DFT-PBE predicts that a (110)-oriented surface of bcc In (slab thickness = 10.8 Å) has a ⟨dNN⟩ of 3.231 Å, a z_max − z_min of the slab's atomic positions of 7.886 Å and a smallest interatomic separation of 3.196 Å.
PBE+D3(BJ) predicts that a 2D sheet of Bi2Te3 in R-3m, #166 (2-layer) has a ⟨dNN⟩ of 3.093 Å, a distance between the outermost atomic planes of 17.71 Å and a mean spacing of neighbouring layers of 10.16 Å.
DFT-PBE predicts that a (100)-oriented surface of SnSb in P4/mmm, #123 (slab thickness = 15.5 Å) has a ⟨dNN⟩ of 3.013 Å, a z_max − z_min of the slab's atomic positions of 12.27 Å and a smallest interatomic separation of 2.968 Å.
DFT-PBEsol predicts that a (11-20)-oriented surface of SrInAl2Sb in P3m1, #156 (slab thickness = 9.0 Å) has a ⟨dNN⟩ of 2.872 Å, a z_max − z_min of the slab's atomic positions of 7.133 Å and a smallest interatomic separation of 2.743 Å.
DFT-PBE gives the (11-20) surface of GaInAsSb in R3m (6.6 Å film) a ⟨dNN⟩ of 2.612 Å, a z_max − z_min of the slab's atomic positions of 5.248 Å and a smallest interatomic separation of 2.509 Å.
DFT-PBEsol gives a (110)-oriented surface of HfZrNbN3 in I4mm, #107 (slab thickness = 6.7 Å) a ⟨dNN⟩ of 2.160 Å, a z_max − z_min of the slab's atomic positions of 4.688 Å and a smallest interatomic separation of 2.013 Å.
DFT-PBEsol gives a (11-20)-oriented surface of ordered MgCl1.5Br0.5 in P-6m2, #187 (slab thickness = 4.3 Å) a ⟨dNN⟩ of 2.434 Å, a z_max − z_min of the slab's atomic positions of 3.542 Å and a smallest interatomic separation of 2.350 Å.
DFT-PBEsol gives a (001)-oriented surface of rocksalt InN (slab thickness = 14.0 Å) a ⟨dNN⟩ of 2.312 Å, a z_max − z_min of the slab's atomic positions of 11.60 Å and a smallest interatomic separation of 2.302 Å.
DFT-PBEsol predicts that a (11-20)-oriented surface of CsLuS2 in P6_3/mmc, #194 (slab thickness = 9.9 Å) has a ⟨dNN⟩ of 2.773 Å, a z_max − z_min of the slab's atomic positions of 9.252 Å and a smallest interatomic separation of 2.515 Å.
DFT-PBE gives IrRhO4 in Cmmm, #65 (remark: doubtful) a ⟨dNN⟩ of 1.972 Å.
DFT-PBEsol predicts that a (100)-oriented surface of Hg5S2Se2Te in Imm2, #44 (slab thickness = 8.7 Å) has a ⟨dNN⟩ of 2.567 Å, a z_max − z_min of the slab's atomic positions of 7.359 Å and a smallest interatomic separation of 2.467 Å.
DFT-PBE predicts that a (11-20)-oriented surface of CuZnS2 in P3m1, #156 (slab thickness = 9.4 Å) has a ⟨dNN⟩ of 2.250 Å, a z_max − z_min of the slab's atomic positions of 8.004 Å and a smallest interatomic separation of 2.162 Å.
PBE+D3(BJ) predicts that a sheet of RuPd4AlI2 in I4/mmm (2 layers) has a ⟨dNN⟩ of 2.709 Å, a distance between the outermost atomic planes of 18.07 Å and a mean spacing of neighbouring layers of 10.35 Å.
r2SCAN+D3(BJ) predicts that a 2D sheet of 2H-WSSe (3-layer) has a ⟨dNN⟩ of 2.450 Å, a distance between the outermost atomic planes of 16.01 Å and a mean spacing of neighbouring layers of 6.391 Å.
DFT-PBE predicts that the (100) surface of D022 TiAl3 in I4/mmm (5.8 Å film) has a ⟨dNN⟩ of 2.723 Å, a z_max − z_min of the slab's atomic positions of 3.907 Å and a smallest interatomic separation of 2.683 Å.
DFT (LDA) predicts that a (100)-oriented surface of MoGeSi in Pmn2_1, #31 (slab thickness = 5.0 Å) has a ⟨dNN⟩ of 2.485 Å, a z_max − z_min of the slab's atomic positions of 3.604 Å and a smallest interatomic separation of 2.444 Å.
DFT-PBEsol predicts that a (11-20)-oriented surface of ordered Mg0.4Zn0.6S in R3m, #160 (slab thickness = 3.9 Å) has a ⟨dNN⟩ of 2.278 Å, a z_max − z_min of the slab's atomic positions of 2.420 Å and a smallest interatomic separation of 2.240 Å.
DFT-PBEsol gives a (11-20)-oriented surface of Li4CaMgSi2 in R3m, #160 (slab thickness = 9.0 Å) a ⟨dNN⟩ of 2.637 Å, a z_max − z_min of the slab's atomic positions of 7.239 Å and a smallest interatomic separation of 2.511 Å.
DFT-PBE gives a (001)-oriented surface of eta-AuSn4 in Ccce, #68 (slab thickness = 6.7 Å) a ⟨dNN⟩ of 2.737 Å, a z_max − z_min of the slab's atomic positions of 4.896 Å and a smallest interatomic separation of 2.722 Å.
DFT-PBE gives a (001)-oriented surface of tetragonal WSi2 in I4/mmm, #139 (slab thickness = 3.9 Å) a ⟨dNN⟩ of 2.534 Å, a z_max − z_min of the slab's atomic positions of 2.499 Å and a smallest interatomic separation of 2.499 Å.
DFT-PBEsol predicts that a (010)-oriented surface of TiNb2CN2 in Imm2, #44 (slab thickness = 4.3 Å) has a ⟨dNN⟩ of 2.109 Å, a z_max − z_min of the slab's atomic positions of 2.383 Å and a smallest interatomic separation of 2.065 Å.
DFT-PBEsol gives a (11-20)-oriented surface of Ni2Ge in P6_3/mmc, #194 (slab thickness = 6.0 Å) a ⟨dNN⟩ of 2.384 Å, a z_max − z_min of the slab's atomic positions of 4.334 Å and a smallest interatomic separation of 2.326 Å.
DFT-PBE gives a (010) film of CaSb2 (about 9 Å thick, with Eu for the outermost Ca) a ⟨dNN⟩ of 3.022 Å, a distance between the outermost atomic planes of 6.623 Å and a nearest-neighbor distance between a substituted site and the rest of the film of 3.263 Å.
DFT-PBE predicts that a (0001)-oriented surface of Li2AuP in P6_3/mmc, #194 (slab thickness = 11.7 Å) has a ⟨dNN⟩ of 2.525 Å, a z_max − z_min of the slab's atomic positions of 10.20 Å and a smallest interatomic separation of 2.479 Å.
DFT-PBEsol predicts that a (10-10)-oriented surface of CrTaC2 in R-3m, #166 (slab thickness = 3.6 Å) has a ⟨dNN⟩ of 2.019 Å, a z_max − z_min of the slab's atomic positions of 2.168 Å and a smallest interatomic separation of 1.950 Å.
DFT-PBE gives a (10-10)-oriented surface of 2H-Au (slab thickness = 20.2 Å) a ⟨dNN⟩ of 2.883 Å, a z_max − z_min of the slab's atomic positions of 18.10 Å and a smallest interatomic separation of 2.858 Å.
DFT-PBE gives the (100) surface of TiVO4 in Cmmm (9.8 Å film) a ⟨dNN⟩ of 1.868 Å, a z_max − z_min of the slab's atomic positions of 8.976 Å and a smallest interatomic separation of 1.781 Å.
DFT-PBE predicts that a (110)-oriented surface of AgSe in F-43m, #216 (slab thickness = 10.5 Å) has a ⟨dNN⟩ of 2.542 Å, a z_max − z_min of the slab's atomic positions of 8.848 Å and a smallest interatomic separation of 2.521 Å.
DFT-PBEsol predicts that the (11-20) surface of θ-TaN in P-6m2 (8.8 Å film) has a ⟨dNN⟩ of 2.145 Å, a z_max − z_min of the slab's atomic positions of 7.141 Å and a smallest interatomic separation of 2.052 Å.
DFT-PBEsol predicts that the (10-10) surface of Hf2CO in R-3m (5.6 Å film) has a ⟨dNN⟩ of 2.099 Å, a z_max − z_min of the slab's atomic positions of 4.539 Å and a smallest interatomic separation of 2.060 Å.
DFT-PBEsol predicts that a (010)-oriented surface of InGa5P6 in Cm, #8 (slab thickness = 5.8 Å) has a ⟨dNN⟩ of 2.354 Å, a z_max − z_min of the slab's atomic positions of 4.597 Å and a smallest interatomic separation of 2.327 Å.
PBE+D3(BJ) gives a 2D sheet of ordered WS0.5Se1.5 in P2/m, #10 (2-layer) a ⟨dNN⟩ of 2.471 Å, a distance between the outermost atomic planes of 9.853 Å and a mean spacing of neighbouring layers of 6.392 Å.